Calculated properties

When Co$_4$Pd (Cmcm, No. 63) (uniaxial strain ε = +3% along [100]) is calculated with MEAM (force field), the strain energy is 9.391 meV/atom and the axial stress under uniaxial loading (tensile positive) is 8.043 GPa.
We ran PBE+D3(BJ) on WSnS$_2$Se$_2$ (P$\bar{6}$m2, No. 187) and found that its density is 6.981 g/cm3, its ⟨d$_{NN}$⟩ is 2.569 Å, its lattice parameter a is 3.434 Å, its unit-cell parameter c is 12.22 Å and its average Sn-site bond length (6 nearest neighbors) is 2.570 Å.
We ran GLLB-SC on SnGeSb$_4$Se$_8$ (P1, No. 1) and found that its effective mass of electrons is 0.21 mₑ.
When MoSbI (P$\bar{6}$m2, No. 187) (at a pressure of 1.5 GPa) is calculated with SCAN, the mean density of states in a window of roughly ±0.2 eV centred on E$_F$ is 0.986 states/eV per atom.